First-principles data

The carbon-lithium pair (C_{Si}–Liᵢ) in α-quartz SiO₂ in P3₂21, No. 154 (defect charge +1, C2 point symmetry) was studied in r²SCAN, where its mean separation of the defect's carbon atom from 2 neighbouring oxygen atoms equals 1.365 angstrom and its total spin magnetic moment equals 0 Bohr magnetons. Carbon substituting for oxygen in monoclinic HfO₂ (defect charge +3, O site with CN = 3, C1 point symmetry) was studied in PBEsol at r²SCAN's lattice, where its mean separation of the defect's carbon atom from 2 neighbouring oxygen atoms equals 1.396 angstrom. Within r²SCAN, carbon substituting for oxygen in corundum (Al₂O₃) (defect charge +3, C1 point symmetry) is found to have a mean separation of the defect's carbon atom from 2 neighbouring oxygen atoms of 1.436 angstrom and a total spin magnetic moment of 1 Bohr magnetons. Within HSE06 at r²SCAN's lattice, carbon substituting for oxygen in rutile SnO₂ (defect charge +2, C1 point symmetry) is found to have a mean separation of the defect's carbon atom from 2 neighbouring oxygen atoms of 1.281 angstrom. Al on Zr's site next to C on O's site in monoclinic ZrO2 in P21/c (charge +3, at a 3-fold site of O, C1 symmetry) was studied in PBEsol at r²SCAN's lattice, where its mean separation of the defect's carbon atom from 2 neighbouring oxygen atoms equals 1.293 angstrom and its mean separation of the defect's aluminum atom from 2 neighbouring oxygen atoms equals 1.854 angstrom. Within r²SCAN, carbon in an interstitial position in monoclinic Ga₂O₃ (defect charge +2, C1 point symmetry) is found to have a mean separation of the defect's carbon atom from 2 neighbouring oxygen atoms of 1.286 angstrom and a total spin magnetic moment of 0 Bohr magnetons. The carbon-zinc pair (C_{O}–Zn_{In}) in bixbyite In₂O₃ in Ia-3, No. 206 (defect charge +3, C1 point symmetry) was studied in r²SCAN, where its mean separation of the defect's carbon atom from 2 neighbouring oxygen atoms equals 1.284 angstrom and its total spin magnetic moment equals 0 Bohr magnetons.